Computed values

r2SCAN+rVV10 shifted to the HSE06 gap gives C10H10N4O4S2 [P2_1/c] a n (E ∥ b, λ = 589 nm) of 1.88, a refractive index n at 23° from [100] (λ = 589 nm) of 1.90 and a refractive index at 589 nm at 14° to the c axis of 2.15.
r2SCAN+U predicts that SnCoLa2O6 [P2_1/c] has a single-crystal elastic constant C11 of 252 GPa, a single-crystal elastic constant C12 of 118 GPa, a single-crystal elastic constant C13 of 121 GPa, a single-crystal elastic constant C22 of 215 GPa, a single-crystal elastic constant C23 of 118 GPa and a single-crystal elastic constant C33 of 227 GPa.
r2SCAN + SOC predicts that CuNi3 [P6_3/mmc] has an orbital moment of Ni for c-axis magnetisation of 0.044 Bohr magnetons and an orbital magnetic moment of nickel with spins along the a axis of 0.044 Bohr magnetons.
DFT (r2SCAN) gives Zn2Cu4MnTi [P4/mmm] a compression modulus of 132 GPa.
DFT (r2SCAN) gives Np2TcIr3P4 [P-4m2] an average Bader charge of Np of 1.60 e, an average Bader charge of Tc of 0.12 e, an average Bader charge of Ir of -0.71 e and an average Bader charge of P of -0.30 e.
r2SCAN+rVV10 gives PuFr2Br6 [P-3m1] a volume of 37.1 Å³ per atom.
DFT (r2SCAN) predicts that AgPd2Mg3Y2Gd [Amm2] has an average Bader volume per Gd atom of 20.5 Å³, an average Bader volume per Y atom of 17.8 Å³, an average Bader volume per Mg atom of 8.8 Å³, an average Bader volume per Pd atom of 37.9 Å³ and an average Bader volume per Ag atom of 42.3 Å³.
r2SCAN+U+rVV10 gives C10H22MnN4O16P4 [P-1] an average spin moment per Mn atom including induced moments of 5 Bohr magnetons.
DFT (r2SCAN) predicts that MgBa2F6 [P2_1/c] has a 5p-projected electron count per Ba site in the occupied bands of 5.9, a band center ε_5p − E_VBM of occupied Ba states of -8.32 eV, a 2p-projected electron count per F site in the occupied bands of 5.8 and a band center ε_2p − E_VBM of occupied F states of -0.90 eV.
r2SCAN+rVV10 predicts that ZnIn2Se2S2 [P1] has a volume of 25.2 Å³ per atom.
DFT (r2SCAN) gives Al4Mg3 [R-3m] an unscreened free-carrier plasma energy ħω_p of 7.67 eV, a lowest bare plasma energy over all polarisations of 6.80 eV, a lowest plasmon energy of 13.50 eV, a plasmonic FOM (−Re ε/Im ε) at 633 nm of 1.3, a solar absorptance α_s (opaque) of 17 % and a T_vis of a 10 nm film of 10 %.
r2SCAN+rVV10 gives FeIn2TeSe3 [P1] a principal EFG component V_zz at the Fe site of 14.8 ×10²¹ V/m², an iron electric field gradient (EFG) asymmetry parameter of 0.58, a principal EFG component V_zz at the Te site of -29.9 ×10²¹ V/m² and a tellurium electric field gradient (EFG) asymmetry parameter of 0.43.